With r2SCAN+rVV10, we obtain for Fr<sub>2</sub>NaAs (P6<sub>3</sub>/mmc) an electron effective mass for density of states calculations of 0.11 m₀, a N<sub>c</sub> at 300 K of 8.6e+17 cm⁻³, a CB1–CB2 separation of 1.31 eV, an effective mass of a hole (m*<sub>h</sub>) of 2.7 m₀, a hole density-of-states effective mass of 6.8 m₀ and a N<sub>v</sub> at 300 K of 4.5e+20 cm⁻³.
With r2SCAN+rVV10, we obtain for Tl8PaSe6 (R-3) an electron effective mass for density of states calculations of 0.65 m₀, a N<sub>c</sub> at 300 K of 1.3e+19 cm⁻³, a gap to the next-higher conduction band in the same spin channel of 0.54 eV, an E<sub>CBM</sub>(opposite spin) − E<sub>CBM</sub> of 0.04 eV, a hole density-of-states effective mass of 9.6 m₀ and a N<sub>v</sub> at 300 K of 7.5e+20 cm⁻³.
With r2SCAN+U, we obtain for CsFePdF6 (P312) an electron effective mass for density of states calculations of 15 m₀, a N<sub>c</sub> at 300 K of 1.5e+21 cm⁻³, a gap to the next-higher conduction band in the same spin channel of 0.04 eV, an E<sub>CBM</sub>(opposite spin) − E<sub>CBM</sub> of 0.31 eV, an effective mass of a hole (m*<sub>h</sub>) of 14 m₀ and a hole density-of-states effective mass of 10 m₀.
With DFT (r2SCAN), we obtain for CrPSe (P213) an electron effective mass for density of states calculations of 4.2 m₀, a N<sub>c</sub> at 300 K of 2.2e+20 cm⁻³, a gap to the next-higher conduction band in the same spin channel of 0.00 eV, an E<sub>CBM</sub>(opposite spin) − E<sub>CBM</sub> of 0.18 eV, an effective mass of a hole (m*<sub>h</sub>) of 0.46 m₀ and a hole density-of-states effective mass of 1.5 m₀.